LAK on r²SCAN geometries run on amorphous InGaZnO4 of low density (4.75 g/cm³), H atom (neighbours Ga at 1.57 Å (which has 3 O), In at 2.28 Å (4 O); nearest O at 2.45 and 2.66 Å) at interstitial H (charge -1; as H on metal; nearest metals Ga at 1.6 Å, In at 2.3 Å, Zn at 2.7 Å, Ga at 3.0 Å and Ga at 3.0 Å) (remark: such values missed their lab check, which had only other elements; a learned potential made the glass; usually not the lowest form at this charge; includes a lasting rearrangement of the glass) finished: ²H quadrupole coupling constant C_Q = 0.072 MHz, EFG asymmetry parameter η = 0.16
r²SCAN + T-matrix and Boltzmann transport run on AlSb (F-43m), Te on Sb's site, charge +1, no free-carrier scattering, 1e20 defects/cm³ (remark: this method missed its lab check on dopants that give free carriers; the defect's scattering is probably a little low) finished: average inverse phonon lifetime due to defects at 0.5 THz = 0.0020 ns⁻¹, average inverse phonon lifetime due to defects at 1 THz = 0.041 ns⁻¹, average inverse phonon lifetime due to defects at 1.5 THz = 0.63 ns⁻¹, average inverse phonon lifetime due to defects at 2 THz = 3.0 ns⁻¹, average inverse phonon lifetime due to defects at 3 THz = 2.5 ns⁻¹
HSE06 (partly with r²SCAN force constants) + T-matrix and Boltzmann transport run on 3C-silicon carbide, substitutional Al impurity at the Si site (AlSi), charge -1, no free-carrier scattering (remark: the same calculation in r2SCAN missed its lab check on dopants that give free carriers; the defect's scattering is probably a little low) finished: defect concentration for a 10% reduction in lattice thermal conductivity at 300 K = 6e+19 cm^-3
HSE06 on r²SCAN geometries run on amorphous In-Zn oxide (In:Zn = 1:2), O atom (bonded to 2 In and 2 Zn; 3.99 Å from the defect) at an O vacancy holding one H (charge +1; as H on metal; the missing O was bonded to 1 In and 3 Zn; nearest metals Zn at 1.6 Å, Zn at 2.3 Å, In at 2.3 Å, Zn at 2.9 Å and Zn at 3.6 Å) (remark: such values missed their lab check; a learned potential made the glass; includes a lasting rearrangement of the glass) finished: C_Q (e²qQ/h) of ¹⁷O = 4.11 MHz
DFT (LDA) run on polar orthorhombic (Pca21) Hf0.5Zr0.5O2 with Gd on 12.5% of the cation sites and Nb on 12.5% of the cation sites, stress-free, one quasi-random Hf12Zr12Gd4Nb4O64 cell, single domain, axis 1 the long one and 3 along the polarization as counted from fluorite (remark: not checked against measurements) finished: piezoelectric coefficient e33 = -1.98 C/m², piezoelectric coefficient e31 = -1.60 C/m², piezoelectric coefficient e32 = -1.73 C/m², piezoelectric coefficient e15 = -0.21 C/m², piezoelectric coefficient e24 = 0.86 C/m²
DFT-PBEsol run on the La adatom on Si-terminated ThSi2-type LaSi2(101), ideal cut (remark: the same calculation in r2SCAN missed its lab check on pure metals' adatoms; its lowest form is Si vacancy plus Si adatom plus La adatom; a lower path may exist; a lower form of the defect may exist; another, rearranged cut of this plane is lower; this ideal face wouldn't be stable in equilibrium) finished: diffusion barrier Em along [010] = 1.91 eV, total activation energy of diffusion (E_form + E_mig) in the [010] direction, stoichiometric crystal at 300 °C = 2.11 eV, diffusion barrier along [010] measured from the lowest-energy metastable state on the pathway = 1.16 eV, saddle-point energy for hopping along [010], referenced to the unreconstructed defect = 0.92 eV, migration barrier across [010] = 2.53 eV, activation energy Q for diffusion transverse to [010], formation plus migration, at exact stoichiometry and 300 °C = 2.73 eV
rev-vdW-DF2//r²SCAN+rVV10 run on amorphous Si3N4 with 4.3 NH2 and 4.3 NH per 100 Å² of surface, reaction tBuCOOH → O2CtBu* + H* (by O-H scission, opening one of the surface's Si-N bonds; tBuCOOH = pivalic acid), 1.16 nm² cell (remark: r2SCAN+rVV10 missed its lab check on barriers; its edge-sharing tetrahedra may be unusually reactive; one patch of a glass that a learned potential made; the slab has a lower form) finished: energy barrier with respect to the adsorbed state = 0.45 eV, apparent barrier (transition state vs. separated reactants) = -0.55 eV
ωB97M-V/SMD//B3LYP-D4 run on wet-etch step in which HF in water breaks the Si-O bond of the SiO2 cluster model Si(OSiH3)(OH)2-OSiH3, 3 further explicit waters, etchant at 1 mol/L, associative path (remark: this method missed its lab check; in ωB97M-V/SMD it lies below a neighboring minimum, so is no barrier from that side) finished: G(TS2) − G(separated reactants) for H transfer at 25 °C = 43.2 kJ mol⁻¹
r²SCAN+rVV10 run on bare Ru(0001) slab, reaction HfCp(NMe2)3 → C11H22HfN3* + H* (by C-H scission; HfCp(NMe2)3 = (cyclopentadienyl)tris(dimethylamido)hafnium) at a full inhibitor layer of iodoethane (bound by EtI → C2H4* + I* + ½ H2; 2.5 per nm²), less one molecule per cell,, 1.57 nm² cell (remark: not checked against measurements) finished: apparent barrier (transition state vs. separated reactants) = -1.19 eV, energy barrier with respect to the adsorbed state = 0.96 eV, ΔETS, inhibited minus uninhibited surface, each at its best site = 1.86 eV, ΔE_rxn (separated reactants → adsorbed products) = -1.85 eV
r²SCAN+rVV10 run on tetragonal (P42/nmc) Hf0.5Zr0.5O2 with Sr on 3.12% of the cation sites and compensating vacancies on 1.56% of the O sites, clamped to the polar phase's (001) plane at +1% biaxial strain, in its own lowest orientation, one quasi-random Zr16Hf15SrO63 cell (remark: the tetragonal cell is distorted, and is tetragonal only on average) finished: ECN(O) = 3.2, mean bond length at O sites = 2.133 Å
r²SCAN+rVV10 run on a-SiO2 surface with an areal OH density of 4.1 × 10¹⁴ cm⁻², reaction O-H* + SiH2I2 → O-SiHI2* + H2 (first ligand exchange), 1.45 nm² cell (remark: one patch of a glass that a learned potential made) finished: computed E_gap (thin slab, incl. surface states, before reaction) = 6.20 eV, computed energy gap of the thin slab including surface states at the reaction's saddle point = 4.06 eV, computed post-reaction bandgap of the thin slab with surface states included and any volatile product desorbed = 4.91 eV
B2GP-PLYP-D3(BJ)//ωB97X-D3(BJ) run on the gas-phase dissociative ionization e⁻ + AuCl(PF3) → Au(PF3)⁺ + Cl + 2 e⁻ (remark: not checked against measurements) finished: 0 K thermochemical threshold energy = 11.75 eV